Computed values

- monoclinic HfO2 (P21/c), Ca on Hf's site next to Ta on Hf's site, charge -2, spin 1/2, about C1 symmetry, nucleus: O with 1 Ta at 2.04 Å and 2 Hf at 2.06 to 2.12 Å, 2.04 Å from the atom with the most spin: r2SCAN on HSE06 geometries (remark: in a test radical the isotropic part was over 25% off the all-electron value) isotropic part of the ¹⁷O hyperfine tensor -0.62 MHz, ¹⁷O dipolar hyperfine coupling T (A∥ = a_iso + 2T) -3.08 MHz
- baddeleyite (zirconium dioxide), F interstitial defect neighboring a substitutional Ti impurity at the Zr site (F_i–Ti_Zr), charge -2, spin 1/2, about C1 symmetry, nucleus: O with 3 Zr at 2.13 to 2.20 Å and 1 Ti at 2.30 Å, 2.3 Å from the atom with the most spin: hybrid DFT (HSE06) isotropic part of the ¹⁷O hyperfine tensor -1.89 MHz, ¹⁷O dipolar hyperfine coupling T (A∥ = a_iso + 2T) -1.54 MHz, ¹⁷O nuclear quadrupole coupling e²Qq/h 0.69 MHz, nuclear quadrupole coupling asymmetry η 0.77, net unpaired spin inside the atomic Voronoi polyhedron 0.011 electrons, local p-channel spin population (PAW-sphere projection) 0.002 electrons